First-principles data

model SiOCH: methylated a-SiO₂, 2.8 Si-CH₃ nm⁻², 1.4 OH nm⁻², dimethylamine adsorbed on a full inhibitor layer of (dimethylamino)trimethylsilane (bound by SiMe3(NMe2) + H* → SiC3H9* + C2H7N; 0.7 per nm²), 1.45 nm² cell; HSE06-D3(BJ)//r2SCAN+rVV10 (remark: r2SCAN+rVV10 missed its lab check on layers' densities and losses; one patch of a glass that a learned potential made; the slab may have a lower form); molecular adsorption energy (negative if bound) -0.38 eV
pristine W(110), pentakis(dimethylamido)tantalum adsorbed on a full inhibitor layer of aniline (bound by aniline → C6H6N* + ½ H2; 2.7 per nm²), less one molecule per cell,, 1.48 nm² cell; optB88-vdW//r2SCAN+rVV10 (remark: not checked against measurements); molecular adsorption energy (negative if bound) -1.24 eV
OH-terminated amorphous HfO₂ (6.7 OH nm⁻²), HfCl4 adsorbed on a full inhibitor layer of phenylphosphonic acid (bound by PhPO3H2 + OH* → PC6H5O3* + H* + H2O; 3.3 per nm²), less one molecule per cell,, 1.19 nm² cell; r2SCAN+rVV10 (remark: not checked against measurements; includes a rearrangement of the surface; one patch of a glass that a learned potential made); molecular adsorption energy (negative if bound) -1.55 eV
O-covered TiN(111) (1 ML O in the sites the next N layer would occupy), 1/3 of the O carrying H, (1,3-cyclohexadiene)(p-cymene)ruthenium adsorbed, 0.93 nm² cell; r2SCAN+rVV10 (remark: not checked against measurements; crowded by its periodic images); molecular adsorption energy (negative if bound) -1.36 eV
bare Ru(0001), tris(acetylacetonato)iridium adsorbed, 1.57 nm² cell; optB88-vdW//r2SCAN+rVV10 (remark: not checked against measurements; crowded by its periodic images; the adsorbed molecule has a nearly broken bond); molecular adsorption energy (negative if bound) -3.34 eV
pristine Cu(111), tetrakis(dimethylamido)hafnium adsorbed on a full inhibitor layer of octylphosphonic acid (bound by OctPO3H2 → PC8H18O3* + ½ H2; 5.4 per nm²), 1.48 nm² cell; optB88-vdW//r2SCAN+rVV10 (remark: not checked against measurements); molecular adsorption energy (negative if bound) -0.75 eV